Simulation summary

## MoNiSi in #62
DFT-r2SCAN results
minimum site-exchange energy of two unlike atoms: 1.76 eV

## AgCu$_{16}$Hg$_{8}$Si$_{7}$Te$_{24}$S$_{8}$ in #8
r2SCAN+rVV10 results
density ρ: 6.39 g cm⁻³
energy relative to the most stable decomposition products: 63 meV per atom
cohesive energy E$_{c}$: 3.20 eV/atom
electronic density of states at the Fermi level N(E$_{F}$): 0.21 per eV per atom